crystal, case, method, remark, "outward kinetic energy of the emitted nitrogen atom far from the surface, estimated for a recoil of 11.22 eV [eV]", "outward kinetic energy of the emitted nitrogen atom far from the surface, estimated for a recoil of 16.64 eV [eV]"
bare cubic TaN(100), "recoil ejection of N from the surface, kick 50° from the outward normal at a random open azimuth to the outermost N, which has 5 N-Ta bonds to the surface, 0.77 nm² cell at 0 K", r2SCAN molecular dynamics, not checked against measurements; r2SCAN probably overstates the slab's magnetism, 0.21, 3.10